Q: What does SCAN give for Al6Cu3Co in P3m1, #156 (remark: doubtful: it includes the strain energy of another functional's geometry)?
A: The formation energy per atom is -0.4 eV/atom.

Task: estimate the r2SCAN meta-GGA result for CuMo2Ti3 in P-3m1, #164.
Answer: density of electronic states g(E) within roughly 0.2 eV on either side of the Fermi level 0.850 states/eV per atom

Task: estimate the HSE03+SOC result for ZrIr3Ge2Si2 in Pm.
Answer: theoretical VBM–CBM gap 0.0 eV

Q: What does DFT (PBEsol) give for Ba3As2P in P-62m, #189?
A: The lowest optical-branch frequency at the BZ center (negative for an imaginary mode) is 65.86 cm^-1.